Simulation summary

clean (100)-oriented TiN surface, Cl atom (bonded to Ga, and to Ti of the surface) of intact adsorbed GaCl3, 0.86 nm⁻² coverage by r2SCAN ΔSCF on r2SCAN+rVV10 geometries (remark: its lab check passed, but had no case like this; partly dissociated, with a bond stretched by over 18%; at best metastable, as a reacted form is lower) → core-level Cl 2p3/2 binding energy (from the Fermi level, calibrated to one measured line) 198.48 eV
baddeleyite (zirconium oxide), substitutional molybdenum on the zirconium site (Mo_Zr), charge +1, spin 1/2, about C1 symmetry, nucleus: Zr with 7 O at 2.05 to 2.27 Å, 3.43 Å from the atom with the most spin by HSE06 (remark: hardly checked against measurements for such a metal; the isotropic part is numerically unsure by about 3 MHz; the isotropic part lacks core polarization) → principal ⁹¹Zr hyperfine value (smallest in size) -14.0 MHz, principal ⁹¹Zr hyperfine value (middle in size) -14.8 MHz, principal ⁹¹Zr hyperfine value (largest in size) -18.4 MHz
reaction Ru(hfac)2(CO)2* → Ru(hfac)2(CO)* + CO* on Ru(0001) precovered with 5.0 O per nm², 1.59 nm² cell, hfac: hexafluoroacetylacetonate by rev-vdW-DF2 → Ru-C distance in the transition state (breaking bond) 2.53 Å, magnitude of the transition state's imaginary frequency (rigid slab) 103 cm-1, net Bader charge on the adsorbate in the transition state -1.29 e, zero-point correction to the forward barrier -0.01 eV
abstraction reaction ScBr3 + CH3 → ScBr2 + CH3Br in the gas phase by transition-state theory with Eckart tunneling on r2SCAN-D4//ωB97X-D3(BJ) (remark: not checked against measurements; in ωB97M-V at 300 °C it's limited by the products' separation, so only an upper bound) → log10 of the rate constant in cm³ molecule⁻¹ s⁻¹ (100 °C, high-pressure limit) -33.6, log10 of the rate constant in cm³ molecule⁻¹ s⁻¹ (200 °C, high-pressure limit) -28.5, log10 of the rate constant in cm³ molecule⁻¹ s⁻¹ (300 °C, high-pressure limit) -25.1, log10 of the rate constant in cm³ molecule⁻¹ s⁻¹ (400 °C, high-pressure limit) -22.8